Computed values

rev-vdW-DF2 run on Hf(CH3)(NH2)Cp2 adsorbed on Hf/N-terminated HfN(100) finished: shortest bond from adsorbate Hf to surface N = 2.25 Å, shortest bond from adsorbate Hf to surface Hf = 3.19 Å, shortest bond from adsorbate C to surface Hf = 2.38 Å, shortest bond from adsorbate H to surface Hf = 2.31 Å, shortest bond from adsorbate N to surface Hf = 2.24 Å, longest Hf-C bond length within the adsorbate = 2.83 Å